With PBE, we obtain for orthorhombic lanthanum scandium oxide(001) (5.7 Å thick layer) a surface energy γ of 1.09 J/m².

Calculations on the (100) surface of SiSn (Pmma) (8.3 Å film, hydrogen-capped) with HSE06 yield an ionization potential (IP) of 4.88 eV.